DFT results

According to DFT (PBEsol), NbWC in P4/nmm, tetragonal has an elastic modulus C33 of 547.9 GPa, an elastic modulus C44 of 133.9 GPa, a Drude ħω_p (rms average over x, y and z) of 6.376 eV, a free-carrier plasma energy in the ab plane of 6.340 eV, an ωp ∥ c of 6.448 eV and a bulk resistivity × MFP, directional mean of 8.332 10⁻¹⁶ Ω m².